Simulation summary

When a Mg interstitial in Hf3Sc4O12 (space group P-1, #2) is calculated with the study of a defect (r²SCAN, against HSE06's band edges, with one trapped carrier's self-interaction removed), the ΔEf of the defect at midgap under optimal growth conditions for its formation is -1.02 eV and the interstitial E_f at EF = Eg/2 (elemental chemical potential) is -1.29 eV. When Fe replacing Zn in ZnCd2Te3 (space group Cc, #9) is calculated with the study of a defect (r²SCAN+rVV10, against HSE06's band edges), the ΔEf of the defect at midgap under optimal growth conditions for its formation is 0.42 eV and the mid-gap defect formation energy minimised over sites and allowed chemical potentials is 0.42 eV. We ran the study of a defect (r²SCAN, against HSE06's band edges) on interstitial C in Cu2MgSiS4 (space group Pmn21) and found that its ΔEf of the defect at midgap under optimal growth conditions for its formation is 3.59 eV and its interstitial E_f at EF = Eg/2 (elemental chemical potential) is 3.59 eV. We ran the study of a defect (r²SCAN+rVV10, against HSE06's band edges) on Ge replacing As in As2O3 (arsenic(III) oxide) (space group P21, #4) and found that its ΔEf of the defect at midgap under optimal growth conditions for its formation is 1.23 eV.